DFT results

According to HSE06, hexagonal Nb2CN(11-20) surface [#194] (d_slab = 6.2 Å) (remark: doubtful: it includes the strain energy of another functional's geometry) has an E_surf of 2.4 J m⁻². According to PBEsol, the (100) surface of MgRu2Ge2 [I4/mmm] (8.4 Å film) has an E_surf of 1.8 J m⁻². According to r2SCAN+SOC, trigonal ZrTa3Al2C2(11-20) surface [#156] (d_slab = 4.7 Å) (remark: doubtful: it includes the strain energy of another functional's geometry) has an E_surf of 2.6 J m⁻². At the MACE-MPA-0 (machine-learned potential) level, tetragonal NbW(110) surface [#129] (d_slab = 11.2 Å) shows an E_surf of 3.1 J m⁻². At the r²SCAN level, the (010) surface of BaIn4Sb2 [C2/m] (12.7 Å film) (remark: doubtful: it includes the strain energy of another functional's geometry) shows an E_surf of 0.4 J m⁻². According to LDA, tetragonal ZrBi(100) surface [#129] (d_slab = 11.9 Å) (remark: doubtful: it includes the strain energy of another functional's geometry) has an E_surf of 1.4 J m⁻². At the r2SCAN+SOC level, orthorhombic Sr2MgBi2(100) surface [#36] (d_slab = 4.9 Å) (remark: doubtful: it includes the strain energy of another functional's geometry) shows an E_surf of 0.6 J m⁻². According to PET-MAD-S 1.6 (machine-learned potential), tetragonal PtAl4Ge(101) surface [#123] (d_slab = 13.8 Å) has an E_surf of 1.1 J m⁻². According to PBEsol+D3(BJ), tetragonal B2NP(100) surface [#115] (d_slab = 10.1 Å) (remark: doubtful: it includes the strain energy of another functional's geometry) has an E_surf of 1.9 J m⁻². At the optB88-vdW level, tetragonal Ti3FeRh2(101) surface [#123] (d_slab = 11.2 Å) (remark: doubtful: it includes the strain energy of another functional's geometry) shows an E_surf of 2.6 J m⁻². According to PET-MAD-S 1.6 (machine-learned potential), cubic CaYAuSn(110) surface [#216] (d_slab = 7.8 Å) has an E_surf of 0.8 J m⁻². According to r²SCAN, tetragonal ordered Mg0.2Cd0.8O(110) surface [#139] (d_slab = 6.9 Å) has an E_surf of 0.7 J m⁻². According to r2SCAN+SOC, orthorhombic GaAl2PSb2(100) surface [#44] (d_slab = 8.4 Å) (remark: doubtful: it includes the strain energy of another functional's geometry) has an E_surf of 0.6 J m⁻². According to r2SCAN+SOC, the (110) surface of Ba4Mg5La [P4/mmm] (11.8 Å film) (remark: doubtful: it includes the strain energy of another functional's geometry) has an E_surf of 0.5 J m⁻². At the HSE06 level, the (010) surface of Cs2SrZn2S4 [C2/m] (6.1 Å film) shows an E_surf of 0.5 J m⁻². At the PET-OMat-S (machine-learned potential) level, tetragonal TaV2Fe3(101) surface [#123] (d_slab = 10.7 Å) shows an E_surf of 2.8 J m⁻². At the r2SCAN+SOC level, the (100) surface of LaPtBN [P4/nmm] (9.5 Å film) (remark: doubtful: it includes the strain energy of another functional's geometry) shows an E_surf of 1.7 J m⁻². According to TM, cubic CuAuSn(110) surface [#216] (d_slab = 10.7 Å) (remark: doubtful: it includes the strain energy of another functional's geometry) has an E_surf of 1.1 J m⁻². According to r²SCAN, the (10-10) surface of LaY2In6 [P6/mmm] (22.1 Å film) has an E_surf of 0.7 J m⁻². According to HSE06, orthorhombic Ru2AlP(100) surface [#63] (d_slab = 6.1 Å) (remark: doubtful: it includes the strain energy of another functional's geometry) has an E_surf of 2.2 J m⁻². According to PBEsol, the (001) surface of CaSe2O5 [C2/c] (10.7 Å film) has an E_surf of 0.2 J m⁻². At the HSE06 level, the (010) surface of HgZn4SeTe4 [Cm] (4.3 Å film) shows an E_surf of 0.2 J m⁻². At the HSE06 level, hexagonal Sr2Zn6Ga3(10-10) surface [#189] (d_slab = 13.3 Å) (remark: doubtful: it includes the strain energy of another functional's geometry) shows an E_surf of 0.7 J m⁻². According to r²SCAN, trigonal BaPtTeO6(11-20) surface [#149] (d_slab = 10.5 Å) (remark: doubtful: the cells may differ in a second way, such as a distortion that only some of them made, so their differences needn't come from the stated change) has an E_surf of 1.4 J m⁻².